Calculated properties

crystal; symmetry; method; remark; result
Mg6Rh2Cu; P-3m1; r2SCAN; -; volume 17 Å3/atom
Mn5Si; Amm2; r2SCAN; -; compression modulus 94 GPa
NaHgMnCl6; C2/c; r²SCAN+U+rVV10; -; average on-site plus induced spin moment μ_s per Mn 4 μ_B
α-AgMgSb; -; r2SCAN; -; energy separation between the two highest valence bands 0.52 eV
AgCu2TeSe4; I-42m; r²SCAN+rVV10; -; "average Bader charge of Ag 0.32 e; average Bader charge of Cu 0.46 e; average Bader charge of Te 0.72 e; average Bader charge of Se -0.49 e"
YbGa6; P4/nbm; r2SCAN; -; "electron occupation of the 5d subshell per ytterbium atom 1.8; mean energy of the filled ytterbium 5d states measured from the Fermi level -3.85 eV; electron occupation of the 4f subshell per ytterbium atom 13.8; mean energy of the filled ytterbium 4f states measured from the Fermi level -0.37 eV; electron occupation of the 4s subshell per gallium atom 1.0; mean energy of the filled gallium 4s states measured from the Fermi level -6.69 eV"
C2H5N9Te; P21/c; r²SCAN+rVV10; -; enthalpy of formation 0.3 eV atom⁻¹
K2PbS2; P21/c; r²SCAN+rVV10; -; "nearest-neighbour Pb–S distance 2.66 Å; nearest-neighbour K–S distance 3.13 Å"
LaTeI; Pmmn; r²SCAN+rVV10; -; "effective mass of electrons in the layer plane 1.3 m₀; electron effective mass m_n* (density of states) 3.5 m₀; effective density of states in the conduction band at 300 K 1.6e+20 per cm³; gap to the next-higher conduction band 0.00 eV; hole effective mass 0.53 m₀; in-plane effective mass of holes 0.36 m₀"
Pt4Sc3; R-3; r2SCAN; -; "nearest-neighbour Sc–Pt distance 2.73 Å; nearest-neighbour spacing d(Pt–Pt) 2.77 Å"
Ce4O4Se3; Amm2; r2SCAN; -; "electron occupation of the 5d subshell per cerium atom 1.3; mean energy of the filled cerium 5d states measured from the Fermi level -4.82 eV; electron occupation of the 4f subshell per cerium atom 1.2; mean energy of the filled cerium 4f states measured from the Fermi level -0.55 eV; electron occupation of the 2p subshell per oxygen atom 4.7; mean energy of the filled oxygen 2p states measured from the Fermi level -4.75 eV"
InTa7; Cmmm; r2SCAN; -; "free-carrier plasma frequency 4.22 eV; Fermi-surface rms average of v_F 4.22 ×10⁵ m/s; bulk resistivity × electron mean free path 12.2 ×10⁻¹⁶ Ω m²; lowest free-carrier plasma energy 3.44 eV; Drude plasma energy (maximum over directions) 5.42 eV; resistivity × MFP along the best axis 7.70 ×10⁻¹⁶ Ω m²"
PrHBrCl; R3m; r²SCAN+rVV10; 4f levels left out; calculated electronic band gap 4.3 eV
BiSc2Sb; P63/mmc; r²SCAN+rVV10; -; enthalpy of formation -1.0 eV atom⁻¹
CsCl-type InPd; -; r2SCAN; -; "average Bader charge of Pd -0.62 e; average Bader charge of In 0.62 e"
Mn5WP6O24; P1; r²SCAN+U shifted to the HSE06 gap; -; "calculated absorption onset energy minus bandgap 0.29 eV; direct absorption onset at α = 10 μm⁻¹ 2.33 eV; direct contribution to the absorption coefficient at 589 nm 4.7 per μm; maximum theoretical PV efficiency for a 0.5-micrometer-thick absorber (direct absorption only) 18.3 %"